Calculated properties

1. clean Si-Co-Si trilayer-terminated CoSi2(111), Ga atom (in a molecule with no bond to the surface; bonded to 3 C) of intact adsorbed GaEt3, θ = 0.91 nm⁻²: r²SCAN+rVV10 (remark: at best metastable, as a reacted form is lower) bond length Ga-C 2.01 Å, height above the adsorbate-free surface's top heavy atom 2.4 Å
2. bare Si0.5Ge0.5(100) in the p(2×2) buckled-dimer reconstruction, Ga atom (in C4H10Ga; bonded to 2 C, and to Ge of the surface) of reacted GaEt3 (split into C4H10Ga (on Ge) and C2H5 (on Si)), θ = 0.82 nm⁻²: r²SCAN+rVV10 (remark: one random arrangement of the alloy; other products may be lower) bond length Ga-C 1.97 Å, bond length Ga-Ge (to the surface) 2.42 Å, height above the adsorbate-free surface's top heavy atom 1.5 Å